First-principles data

2H-MoS2 (P63/mmc), F on S's site next to Ti on Mo's site, 2H polytype, at the measured lattice, charge -1, atom: F with 1 Ti at 2.17 Å, 2 Mo at 2.20 Å and 1 S at 2.77 Å, part of the defect | r2SCAN ΔSCF (remark: such values missed their lab check, which had only other elements) | F 1s binding energy minus that of fluorine substituting for sulfur in charge state -1: 1.58 eV | initial-state contribution to the F 1s core-level shift relative to substitutional F on the S site in charge state -1: 1.30 eV | core-hole screening contribution to the F 1s binding-energy shift with respect to substitutional F_S with charge -1: 0.28 eV